Calculated properties

An O vacancy (charge +1; the missing O was bonded to 1 In, 1 Ga and 2 Zn; nearest metals In at 1.8 Å, Zn at 2.2 Å, Zn at 2.6 Å, Ga at 3.0 Å and Ga at 3.6 Å) in a-In–Ga–Zn–O with cation ratio In:Ga:Zn = 3:1:2 was studied in hybrid DFT (HSE06) (remark: not checked against measurements; a learned potential made the glass), where its ΔE vs. the mean of the q+1 and q−1 charge states (state q never stable if ΔE > 0) equals 0.68 eV.
An O vacancy (charge +1; the missing O was bonded to 2 Ga and 2 Zn; nearest metals Zn at 1.7 Å, Ga at 1.8 Å, Ga at 2.2 Å, Zn at 2.9 Å and Ga at 3.6 Å) in amorphous Ga-Zn oxide (Ga:Zn = 1:2) was studied in hybrid DFT (HSE06) (remark: not checked against measurements; a learned potential made the glass), where its ΔE vs. the mean of the q+1 and q−1 charge states (state q never stable if ΔE > 0) equals 0.85 eV.
Within hybrid DFT (HSE06), an O vacancy (charge +1; the missing O was bonded to 2 In and 2 Zn; nearest metals Zn at 2.0 Å, In at 2.1 Å, In at 2.3 Å, Zn at 2.5 Å and In at 3.2 Å) in a-In–Ga–Zn–O with cation ratio In:Ga:Zn = 1:1:2 (remark: not checked against measurements; a learned potential made the glass) is found to have a ΔE vs. the mean of the q+1 and q−1 charge states (state q never stable if ΔE > 0) of 0.83 eV.
Within hybrid DFT (HSE06), an O vacancy holding one H (charge 0; as H on metal; the missing O was bonded to 3 In and 1 Zn; nearest metals In at 1.8 Å, Zn at 2.2 Å, In at 2.5 Å, In at 2.7 Å and In at 2.8 Å) in InGaZnO4 (amorphous, low density, 5.53 g/cm³) (remark: not checked against measurements; a learned potential made the glass; it may ionize in a larger cell) is found to have a ΔE vs. the mean of the q+1 and q−1 charge states (state q never stable if ΔE > 0) of 0.60 eV.
An O vacancy holding one H (charge 0; as H on metal; the missing O was bonded to 1 In and 3 Ga; nearest metals Ga at 1.9 Å, Ga at 2.1 Å, In at 2.3 Å, Ga at 2.3 Å and In at 3.5 Å) in amorphous In-Ga-O with In:Ga = 1:5 was studied in hybrid DFT (HSE06) (remark: not checked against measurements; a learned potential made the glass; it may ionize in a larger cell), where its ΔE vs. the mean of the q+1 and q−1 charge states (state q never stable if ΔE > 0) equals 0.73 eV.
An O vacancy holding one H (charge 0; as H on metal; the missing O was bonded to 2 In, 1 Ga and 1 Zn; nearest metals In at 2.0 Å, In at 2.1 Å, In at 2.5 Å, Zn at 2.6 Å and Ga at 3.2 Å) in a-In–Ga–Zn–O with cation ratio In:Ga:Zn = 3:1:1 was studied in hybrid DFT (HSE06) (remark: not checked against measurements; a learned potential made the glass), where its ΔE vs. the mean of the q+1 and q−1 charge states (state q never stable if ΔE > 0) equals 1.70 eV.
Within hybrid DFT (HSE06), an O vacancy (charge +1; the missing O was bonded to 2 In and 2 Zn; nearest metals In at 1.9 Å, Zn at 2.1 Å, In at 2.4 Å, Zn at 2.5 Å and Zn at 3.5 Å) in a-In–Ga–Zn–O with cation ratio In:Ga:Zn = 2:1:3 (remark: not checked against measurements; a learned potential made the glass) is found to have a ΔE vs. the mean of the q+1 and q−1 charge states (state q never stable if ΔE > 0) of 0.16 eV.
Within hybrid DFT (HSE06), an O vacancy (charge +1; the missing O was bonded to 3 In and 1 Ga; nearest metals Ga at 1.8 Å, In at 2.3 Å, In at 2.6 Å, In at 2.7 Å and In at 3.7 Å) in amorphous In-Ga-Zn oxide (In:Ga:Zn = 3:2:1) (remark: not checked against measurements; a learned potential made the glass) is found to have a ΔE vs. the mean of the q+1 and q−1 charge states (state q never stable if ΔE > 0) of 0.73 eV.
An O vacancy (charge +1; the missing O was bonded to 2 Ga and 1 Zn; nearest metals Zn at 1.8 Å, Ga at 1.8 Å, Ga at 2.3 Å, Zn at 3.5 Å and In at 3.6 Å) in a-In–Ga–Zn–O with cation ratio In:Ga:Zn = 1:4:1 was studied in hybrid DFT (HSE06) (remark: not checked against measurements; a learned potential made the glass), where its ΔE vs. the mean of the q+1 and q−1 charge states (state q never stable if ΔE > 0) equals 0.63 eV.
Within hybrid DFT (HSE06), an O vacancy holding one H (charge 0; as H on metal; the missing O was bonded to 2 In, 1 Ga and 1 Zn; nearest metals Ga at 2.0 Å, In at 2.1 Å, In at 2.2 Å, Zn at 2.4 Å and In at 3.4 Å) in a-In–Ga–Zn–O with cation ratio In:Ga:Zn = 5:1:3 (remark: not checked against measurements; a learned potential made the glass) is found to have a ΔE vs. the mean of the q+1 and q−1 charge states (state q never stable if ΔE > 0) of 1.33 eV.
Within hybrid DFT (HSE06), an O vacancy (charge +1; the missing O was bonded to 3 Ga; nearest metals Ga at 1.8 Å, Ga at 2.0 Å, Ga at 2.3 Å, Ga at 3.2 Å and Ga at 3.7 Å) in amorphous Ga-Zn-O with Ga:Zn = 5:1 (remark: not checked against measurements; a learned potential made the glass) is found to have a ΔE vs. the mean of the q+1 and q−1 charge states (state q never stable if ΔE > 0) of 1.00 eV.
Within hybrid DFT (HSE06), an O vacancy (charge +1; the missing O was bonded to 4 Zn; nearest metals Zn at 1.8 Å, Zn at 2.0 Å, Zn at 2.2 Å, Zn at 2.7 Å and Zn at 3.6 Å) in amorphous Ga-Zn-O with Ga:Zn = 1:5 (remark: not checked against measurements; a learned potential made the glass) is found to have a ΔE vs. the mean of the q+1 and q−1 charge states (state q never stable if ΔE > 0) of 0.33 eV.
Within hybrid DFT (HSE06), an O vacancy holding two H (charge +1; as two H on metals; the missing O was bonded to 2 In and 2 Zn; nearest metals Zn at 2.1 Å, In at 2.3 Å, In at 2.5 Å, In at 3.0 Å and Zn at 3.3 Å) in amorphous In-Zn-O with In:Zn = 2:1 (remark: not checked against measurements; a learned potential made the glass; the structure isn't a minimum in HSE06) is found to have a ΔE vs. the mean of the q+1 and q−1 charge states (state q never stable if ΔE > 0) of 2.91 eV.
Within hybrid DFT (HSE06), an O vacancy (charge +1; the missing O was bonded to 1 In and 2 Ga; nearest metals In at 2.1 Å, Ga at 2.3 Å, Ga at 2.4 Å, In at 3.1 Å and Ga at 3.5 Å) in amorphous In-Ga oxide (In:Ga = 1:2) (remark: not checked against measurements; a learned potential made the glass) is found to have a ΔE vs. the mean of the q+1 and q−1 charge states (state q never stable if ΔE > 0) of 0.60 eV.
Within hybrid DFT (HSE06), an O vacancy holding two H (charge +1; as one H on metal and a hydroxyl; the missing O was bonded to 3 Ga; nearest metals Ga at 1.9 Å, Ga at 1.9 Å, Ga at 2.5 Å, Ga at 3.3 Å and Ga at 3.5 Å) in Ga2O3 (amorphous) (remark: not checked against measurements; a learned potential made the glass) is found to have a ΔE vs. the mean of the q+1 and q−1 charge states (state q never stable if ΔE > 0) of 0.72 eV.
Within hybrid DFT (HSE06), an O vacancy holding one H (charge 0; as H on metal; the missing O was bonded to 2 In and 2 Zn; nearest metals Zn at 2.0 Å, In at 2.1 Å, In at 2.4 Å, Zn at 3.0 Å and Zn at 3.1 Å) in amorphous In-Zn-O with In:Zn = 1:3 (remark: not checked against measurements; a learned potential made the glass) is found to have a ΔE vs. the mean of the q+1 and q−1 charge states (state q never stable if ΔE > 0) of 1.30 eV.